An added V atom in TaB₂ (P6/mmm) (having taken the site of one B, which it pushed off) was studied in r2SCAN meta-GGA, where its magnetic moment on the V atom equals 0 Bohr magnetons, its V_rel equals 22.5 Å3 and its closest V-B contact equals 1.97 Å.

substitutional V on the Cu site in amorphous Cu₅₀Zr₅₀ (mean over sites) was studied in r2SCAN meta-GGA (remark: a learned potential made the glass), where its magnetic moment on V equals 1.80 Bohr magnetons and its d_min(V–X), X = any neighbouring atom equals 2.56 Å.

V on Pt's site at the coherent twin boundary on (111) in Pt (Fm3̄m) was studied in r2SCAN meta-GGA, where its magnetic moment of V far from the fault equals 0.83 Bohr magnetons.

Within PBEsol on r2SCAN geometries, vanadium substituting for Ta in TaC (Fm3̄m) is found to have a magnetic moment on the V atom of 0 Bohr magnetons.

Within optB86b-vdW on r2SCAN geometries, vacancy-assisted vanadium migration in Nb₄N₃ (I4/mmm) (on Nb's site, paired with a vacancy of Nb) is found to have a m_V, lowest-energy state of 0.38 Bohr magnetons.

Within PBEsol on r2SCAN geometries, V migration by the interstitial mechanism in Ti3SiC2 (P63/mmc) is found to have a m_V at the TS of 0 Bohr magnetons.